DFT results

Compound; Space group; System; Method; Result
Cu8Ge; I4/mmm; (301) face; RPBE; "adsorption energy of H by RPBE -0.17 eV; adsorption energy of OH by RPBE 0.31 eV; adsorption energy of H less that of OH by RPBE -0.48 eV"
ZrReSi; P-62m; (11-21) face; RPBE; "adsorption energy of H by RPBE -1.14 eV; adsorption energy of S by RPBE -2.94 eV; adsorption energy of H less that of S by RPBE 1.80 eV"